Formula; Case; Theory; Remark; Result
polar orthorhombic (Pca21) HfO2 with La on 6.25% of the cation sites, Sc on 6.25% of the cation sites and compensating vacancies on 3.12% of the O sites; stress-free, one quasi-random Hf28La2Sc2O62 cell, uniform polarization reversal with oxygen crossing the cation planes, through Pbcm; DFT (r2SCAN); "the same calculation in r2SCAN+rVV10 missed its lab check; real films switch at far lower fields"; "intrinsic coercive field from max. dE/dP along the path, forward switching 18.5 MV/cm; theoretical intrinsic coercivity from the steepest slope of the polarization-reversal path, backward 18.1 MV/cm"
the gas-phase dissociative electron attachment e⁻ + GaH3(NH3) → GaH3⁻ + NH3; -; CCSD(T)//ωB97X-D3(BJ); not checked against measurements; thermochemical onset at 0 K 0.54 eV
NH₂/NH-terminated amorphous Si₃N₄ (4.3 NH₂/nm², 4.3 NH/nm²); "tricarbonyl(trimethylenemethane)ruthenium adsorbed on a full inhibitor layer of trichloro(propyl)silane (bound by Si(nPr)Cl3 + H* → SiC3H7Cl2* + HCl; 2.6 per nm²), 1.16 nm² cell"; r2SCAN+rVV10; "not checked against measurements; one patch of a glass that a learned potential made; the slab has a lower form"; molecular adsorption energy, E(surface + molecule) − E(surface) − E(molecule) -0.62 eV
thermal ALD of Al3Ta on Al-terminated Al3Ta(110) from Ta((CH3)3CN)(N(CH3)2)3, then Al(CH3CH(CH2)CH3)3; doses: 10 Pa for 2 s then 100 Pa for 10 s, with 5 s purges; a mean-field microkinetic model on RPBE//rev-vdW-DF2 (worse than guessing on published processes); "this model missed its lab check; growth from the precursor alone may be false; the model has no sink for the precursor's carbon, so any that stays limits growth; saturation is unsure, as dense layers rebuild the surface; no growth of Al3Ta; that may be false, as this functional puts deposition too far uphill"; "net Al gain per ALD cycle at a substrate temperature of 100 °C 0.00 atoms/nm²; net Ta gain per ALD cycle at a substrate temperature of 100 °C 0.00 atoms/nm²; net Al gain per ALD cycle at a substrate temperature of 200 °C 0.00 atoms/nm²; net Ta gain per ALD cycle at a substrate temperature of 200 °C 0.00 atoms/nm²; net Al gain per ALD cycle at a substrate temperature of 300 °C 0.00 atoms/nm²; net Ta gain per ALD cycle at a substrate temperature of 300 °C 0.00 atoms/nm²"